Simulation summary

## diamond (carbon), substitutional N dopant, neutral charge state with 1 unpaired electron
GGA-PBEsol results
remark: from a small supercell, whose images affect the defect strongly
distance from N to C (the 3 nearest C): 1.47 Å
stretching force constant between N and C (the 3 nearest C): 15.0 eV/Å²
distance from N to C (the 4th nearest C): 2.01 Å
stretching force constant between N and C (the 4th nearest C): 7.2 eV/Å²

## Mg replacing Co at the Σ11 (113)[1-10] STGB in fluorite-structure CoSi₂, solute replacing Co at 3.6 Å from the GB plane, coverage of 1 atom per 0.94 nm²
r²SCAN results
remark: not checked against measurements
segregation energy from a substitutional site in bulk CoSi2 (negative if bound): -0.60 eV